{"formula": "hydroxylated wz-ZnO(0001) (5.6 μ-OH nm⁻²)", "case": "surface Zn atom (bonded to 3 O, and to O of the adsorbate; 1.4 Å below the adsorbate-free surface's top heavy atom) beside the adsorbed product of the step O-SnMe(NMe2)2* + H2O → O-SnMe(NMe2)(OH)* + HNMe2 (earlier: SnMe(NMe2)3 binds at O-H and loses NMe2 as HNMe2), at a coverage of 0.92/nm²", "xc": "r2SCAN ΔSCF on r2SCAN+rVV10 geometries", "remark": "its lab check passed, but had no case like this; the slab has an unscreened polarization field; the slab's own field lowers the top's lines by roughly 0.2 eV against the substrate's; its calibration, in a metal, may not carry over; the product may have lower forms", "core-level Zn 2p3/2 binding energy (from the vacuum level of the adsorbate-free surface, calibrated to one measured line) [eV]": 1024.17}